Calculated properties

* trigonal MnZnCl6 (P-31m): r²SCAN+U+rVV10 enthalpy of formation -1.1 eV/atom
* cubic Ga12RuY4 (Im-3m): r2SCAN meta-GGA Ru–Ga nearest-neighbor distance 2.49 Å, d_NN(Ga–Ga) 2.79 Å, Y–Ga nearest-neighbor distance 3.03 Å
* orthorhombic Ga5FeSc3 (Amm2): r2SCAN meta-GGA average volume per atom 17 Å^3/atom
* YFeSi3 (Cmmm): r2SCAN meta-GGA magnetization M 0.0 μB per atom
* Bi(HSeO3)(SeO3) (Cmc21): r²SCAN + SOC SOC-induced valence-band spin splitting 7 meV, spin splitting Δ_CB 130 meV, conduction-band spin-splitting coefficient α 0.48 eV Å
* monoclinic Au4MgY (C2/m): r2SCAN meta-GGA K_0 103 GPa
* tetragonal W5VTa4 (P4/mmm): r2SCAN meta-GGA interband imaginary permittivity ε″ at 0.5 eV 26, interband imaginary permittivity ε″ at 0.75 eV 21, interband imaginary permittivity ε″ at 1 eV 21, interband imaginary permittivity ε″ at 1.25 eV 21, interband imaginary permittivity ε″ at 1.5 eV 22, interband imaginary permittivity ε″ at 2 eV 16
* BiSnF7 (P21/c): r2SCAN meta-GGA electron effective mass m_n* (density of states) 1.5 m_0, effective density of states in the conduction band at room temperature 4.4e+19 cm⁻³, energy separation to the next conduction band 0.17 eV, hole effective mass 0.99 m_0, hole DOS effective mass 1.2 m_0, N_v at room temperature 3.2e+19 cm⁻³
* rhombohedral Pt3Sc4Ge (R-3m): r2SCAN meta-GGA average Bader charge of Sc 1.64 e, average Bader charge of Pt -1.81 e, average Bader charge of Ge -1.11 e
* TiTa4Ir5 (P4/mmm): r2SCAN meta-GGA stiffness matrix element C11 472 GPa, stiffness matrix element C12 166 GPa, stiffness matrix element C13 212 GPa, stiffness matrix element C33 465 GPa, stiffness matrix element C44 130 GPa, stiffness matrix element C66 59.9 GPa
* monoclinic Bi2Sn3In4 (C2/m): r²SCAN+rVV10 5s orbital population per In atom (occupied states) 1.3, occupied In 5s band centre relative to E_F -4.98 eV, 5p orbital population per In atom (occupied states) 1.8, occupied In 5p band centre relative to E_F -3.76 eV, 5s orbital population per Sn atom (occupied states) 1.5, occupied Sn 5s band centre relative to E_F -6.82 eV
* triclinic Ga2ZnSeS3 (P1): r2SCAN meta-GGA average Bader volume per Zn atom 13.6 Å3, average Bader volume per Ga atom 13.0 Å3, average Bader volume per Se atom 30.2 Å3, average Bader volume per S atom 27.5 Å3